Calculated properties

SrAg2Sn3 (P6/mmm) by HSEsol → volume 25.4 Å³ per atom
ZrMo₂CN₂ (I4mm) by rMS-RPBEl (remark: doubtful: it includes the strain energy of another functional's geometry) → energy of formation -0.44 eV per atom
TiAlGe (P6̄2m), using the ScAlGe cell parameters by DFT (r2SCAN) → density of states within about 0.2 eV of the Fermi level 0.511 states/eV per atom, spin polarisation near the Fermi level 8.01 %, largest spin moment on one atom 0.593 μB
FeAg₂Cu (P4/mmm) by r²SCAN+SOC → density of states within about 0.2 eV of the Fermi level 0.550 states/eV per atom, largest spin moment on one atom 3.156 μB, largest orbital moment on one atom, in size 0.059 μB
TaMoN (P4/nmm) by DFT (r2SCAN) → resistivity at 300 K 12.7 μΩ cm
YRu₂GeSi (I4mm) by DFT (PBEsol) → bulk modulus 155 GPa
ordered ZnS₀.₂₅Se₀.₇₅ (P4̄3m) by DFT (r2SCAN) → lattice constant a 5.596 Å, density 5.027 g/cm³, mean distance to the nearest neighbour 2.391 Å, shortest distance from S to its first shell of neighbours 2.358 Å, longest distance from S to its first shell of neighbours 2.358 Å
Ni₂CuIn (P4/mmm) by MACE-MPA-0 (machine-learned potential) → bulk modulus 139 GPa